Calculated properties

BiSb3SeTe5 in R3m, No. 160 by PET-MAD-S 1.6+D3(BJ) (machine-learned potential) -> Hill-averaged shear modulus G_H 17.88 GPa, polycrystalline Young's modulus (Hill) 45.17 GPa, elastic constant C11 65.37 GPa, elastic constant C12 20.58 GPa, elastic constant C13 20.94 GPa, elastic constant C33 38.96 GPa
CdHg5S3Te3 in P3m1, No. 156 by Stillinger-Weber (force field) -> Hill-averaged shear modulus G_H 17.55 GPa, polycrystalline Young's modulus (Hill) 47.25 GPa, elastic constant C11 72.72 GPa, elastic constant C12 40.17 GPa, elastic constant C13 37.80 GPa, elastic constant C33 83.53 GPa
In5GaBi6 in P-4m2, No. 115 by PET-OMAD-S (machine-learned potential) -> Hill-averaged shear modulus G_H 13.18 GPa, polycrystalline Young's modulus (Hill) 35.75 GPa, elastic constant C11 61.24 GPa, elastic constant C12 44.63 GPa, elastic constant C13 32.29 GPa, elastic constant C33 44.65 GPa
Pt3PdSi4 in Pm, No. 6 by PET-OMat-S (machine-learned potential) -> Hill-averaged shear modulus G_H 40.40 GPa, polycrystalline Young's modulus (Hill) 112.2 GPa, Hill-averaged Poisson ratio 0.388, polycrystalline longitudinal sound velocity 4.497 km/s, polycrystalline transverse sound velocity 1.922 km/s, elastic Debye temperature θ_D 260.7 K
InB2N3 in Cm by PET-OMAD-S (machine-learned potential) -> Hill-averaged shear modulus G_H 64.08 GPa, polycrystalline Young's modulus (Hill) 169.2 GPa
MgHfO3 in Pnma, No. 62 by MACE-MPA-0 (machine-learned potential) -> Hill-averaged shear modulus G_H 93.66 GPa, polycrystalline Young's modulus (Hill) 237.5 GPa, Hill-averaged Poisson ratio 0.268, polycrystalline longitudinal sound velocity 6.384 km/s, polycrystalline transverse sound velocity 3.595 km/s, elastic Debye temperature θ_D 527.6 K
MnSe in Cmc2_1, No. 36 by r2SCAN -> Hill-averaged shear modulus G_H 14.37 GPa, polycrystalline Young's modulus (Hill) 39.47 GPa, largest on-site spin moment 4.262 Bohr magnetons, Hill-averaged Poisson ratio 0.374, polycrystalline longitudinal sound velocity 4.006 km/s, polycrystalline transverse sound velocity 1.798 km/s
LaYAl2O6 in P4/mmm, No. 123 by MACE-MPA-0 (machine-learned potential) -> Hill-averaged shear modulus G_H 123.3 GPa, polycrystalline Young's modulus (Hill) 305.2 GPa, elastic constant C11 333.6 GPa, elastic constant C12 126.9 GPa, elastic constant C13 122.1 GPa, elastic constant C33 338.6 GPa
SnGeSe2 in Pm, No. 6 by PET-OMat-S (machine-learned potential) -> Hill-averaged shear modulus G_H 16.25 GPa, polycrystalline Young's modulus (Hill) 41.94 GPa, Hill-averaged Poisson ratio 0.290, polycrystalline longitudinal sound velocity 3.175 km/s, polycrystalline transverse sound velocity 1.726 km/s, elastic Debye temperature θ_D 192.1 K
LuIn2GaO6 in P-6m2, No. 187 by MACE-MPA-0 (machine-learned potential) -> Hill-averaged shear modulus G_H 55.98 GPa, polycrystalline Young's modulus (Hill) 149.7 GPa, elastic constant C11 237.4 GPa, elastic constant C12 153.5 GPa, elastic constant C13 96.52 GPa, elastic constant C33 223.3 GPa
IrRuCo2 in P4/mmm, No. 123 by PET-OMat-S (machine-learned potential) -> Hill-averaged shear modulus G_H 142.1 GPa, polycrystalline Young's modulus (Hill) 351.8 GPa, elastic constant C11 347.1 GPa, elastic constant C12 135.6 GPa, elastic constant C13 174.1 GPa, elastic constant C33 357.2 GPa
TaW6Mo in R-3m, No. 166 by PET-OMat-S (machine-learned potential) -> Hill-averaged shear modulus G_H 123.7 GPa, polycrystalline Young's modulus (Hill) 323.0 GPa, elastic constant C11 436.2 GPa, elastic constant C12 191.7 GPa, elastic constant C13 202.1 GPa, elastic constant C33 428.3 GPa
RhAl2 in P4/mmm, No. 123 by MACE-MPA-0 (machine-learned potential) -> Hill-averaged shear modulus G_H 67.80 GPa, polycrystalline Young's modulus (Hill) 174.2 GPa, elastic constant C11 257.1 GPa, elastic constant C12 60.92 GPa, elastic constant C13 64.41 GPa, elastic constant C33 330.4 GPa
BAlAsBi in R3m, No. 160 by PBEsol -> Hill-averaged shear modulus G_H 46.17 GPa, polycrystalline Young's modulus (Hill) 114.4 GPa, elastic constant C11 143.7 GPa, elastic constant C12 39.30 GPa, elastic constant C13 31.34 GPa
AgLi in Pm-3m, No. 221, constrained to the AgMg lattice by PET-OMat-S (machine-learned potential) -> Hill-averaged shear modulus G_H 7.22 GPa, polycrystalline Young's modulus (Hill) 19.40 GPa, elastic constant C11 22.00 GPa, elastic constant C12 19.86 GPa, elastic constant C44 19.26 GPa, Hill-averaged Poisson ratio 0.343
Hg4TeSe3 in P-43m by Stillinger-Weber (force field) -> Hill-averaged shear modulus G_H 17.40 GPa, polycrystalline Young's modulus (Hill) 46.68 GPa, elastic constant C11 66.40 GPa, elastic constant C12 40.34 GPa, elastic constant C44 21.12 GPa, Hill-averaged Poisson ratio 0.341
Zr3Mo3Bi2 in R32 by PET-MAD-S 1.6 (machine-learned potential) -> Hill-averaged shear modulus G_H 71.59 GPa, polycrystalline Young's modulus (Hill) 184.8 GPa, elastic constant C11 244.0 GPa, elastic constant C12 98.37 GPa, elastic constant C13 104.2 GPa, elastic constant C33 225.3 GPa
HgO in P3_121, No. 152 by revPBE -> Hill-averaged shear modulus G_H 19.92 GPa, polycrystalline Young's modulus (Hill) 52.00 GPa, relative energy vs. the sphalerite-type polymorph -89.77 meV atom⁻¹, polycrystalline transverse sound velocity 1.356 km/s, elastic Debye temperature θ_D 176.9 K
Ag2ZnSnS4 in Pmn2_1, No. 31 by PBEsol -> Hill-averaged shear modulus G_H 18.86 GPa, polycrystalline Young's modulus (Hill) 51.57 GPa, Hill-averaged Poisson ratio 0.367, polycrystalline longitudinal sound velocity 4.268 km/s, polycrystalline transverse sound velocity 1.956 km/s
BaSr2Ta3O9 in Cmmm, No. 65 by MACE-MPA-0 (machine-learned potential) -> Hill-averaged shear modulus G_H 70.94 GPa, polycrystalline Young's modulus (Hill) 187.5 GPa, Hill-averaged Poisson ratio 0.322, polycrystalline longitudinal sound velocity 5.765 km/s, polycrystalline transverse sound velocity 2.956 km/s, elastic Debye temperature θ_D 412.7 K
TiWO5 in Cc, No. 9 by PET-MAD-S 1.6 (machine-learned potential) -> Hill-averaged shear modulus G_H 62.54 GPa, polycrystalline Young's modulus (Hill) 157.7 GPa, Hill-averaged Poisson ratio 0.261, polycrystalline longitudinal sound velocity 5.455 km/s, polycrystalline transverse sound velocity 3.102 km/s, elastic Debye temperature θ_D 456.5 K
Ge9Si in I-4m2 by PBE -> Hill-averaged shear modulus G_H 45.27 GPa, polycrystalline Young's modulus (Hill) 108.4 GPa, elastic constant C11 124.5 GPa, elastic constant C12 18.05 GPa, elastic constant C13 36.47 GPa, elastic constant C33 105.7 GPa
Sc2AlN3 in P-3m1, No. 164 by SevenNet-0 (machine-learned potential) -> Hill-averaged shear modulus G_H 105.7 GPa, polycrystalline Young's modulus (Hill) 276.7 GPa, elastic constant C11 392.1 GPa, elastic constant C12 183.5 GPa, elastic constant C13 148.6 GPa, elastic constant C33 425.0 GPa
BaAuInAs2 in P3m1, No. 156 by optB88-vdW (remark: doubtful) -> Hill-averaged shear modulus G_H 14.05 GPa, polycrystalline Young's modulus (Hill) 38.28 GPa, elastic constant C11 83.20 GPa, elastic constant C12 49.77 GPa, elastic constant C13 23.63 GPa, elastic constant C33 66.43 GPa
CaYAsS in P4/mmm, No. 123 by SevenNet-0 (machine-learned potential) -> Hill-averaged shear modulus G_H 32.98 GPa, polycrystalline Young's modulus (Hill) 83.57 GPa, elastic constant C11 104.5 GPa, elastic constant C12 51.17 GPa, elastic constant C13 27.25 GPa, elastic constant C33 118.1 GPa
ZnCr2O4 in I41/amd by MACE-MPA-0 (machine-learned potential) (remark: doubtful) -> Hill-averaged shear modulus G_H 61.86 GPa, polycrystalline Young's modulus (Hill) 164.6 GPa, Hill-averaged Poisson ratio 0.330, polycrystalline longitudinal sound velocity 6.912 km/s, polycrystalline transverse sound velocity 3.481 km/s, elastic Debye temperature θ_D 525.0 K
Zn2SeTe in P-4m2, No. 115 by Stillinger-Weber (force field) -> Hill-averaged shear modulus G_H 31.71 GPa, polycrystalline Young's modulus (Hill) 83.39 GPa, elastic constant C11 126.2 GPa, elastic constant C12 46.80 GPa, elastic constant C13 57.49 GPa, elastic constant C33 101.6 GPa
Cs4PCl in P-6m2, No. 187 by PET-MAD-S 1.6 (machine-learned potential) -> Hill-averaged shear modulus G_H 5.57 GPa, polycrystalline Young's modulus (Hill) 14.64 GPa, elastic constant C11 25.56 GPa, elastic constant C12 20.17 GPa, elastic constant C13 3.97 GPa, elastic constant C33 18.81 GPa
Ba2TiO4 in I4/mmm, No. 139 by optB88-vdW -> Hill-averaged shear modulus G_H 57.69 GPa, polycrystalline Young's modulus (Hill) 146.4 GPa, elastic constant C11 201.2 GPa, elastic constant C12 74.41 GPa, elastic constant C13 61.77 GPa
SiGe in P3m1, No. 156 by PBEsol -> Hill-averaged shear modulus G_H 54.69 GPa, polycrystalline Young's modulus (Hill) 134.0 GPa, elastic constant C11 161.2 GPa, elastic constant C12 48.12 GPa, elastic constant C13 34.96 GPa
GaAlNP in P3m1 by r2SCAN (remark: doubtful) -> Hill-averaged shear modulus G_H 44.81 GPa, polycrystalline Young's modulus (Hill) 119.5 GPa, elastic constant C11 164.3 GPa, elastic constant C12 115.1 GPa, elastic constant C13 62.15 GPa, elastic constant C33 270.5 GPa
YGa2 in P6/mmm, No. 191 by PET-MAD-S 1.6 (machine-learned potential) -> Hill-averaged shear modulus G_H 46.27 GPa, polycrystalline Young's modulus (Hill) 115.0 GPa, elastic constant C11 165.2 GPa, elastic constant C12 52.55 GPa, elastic constant C13 49.61 GPa, elastic constant C33 80.47 GPa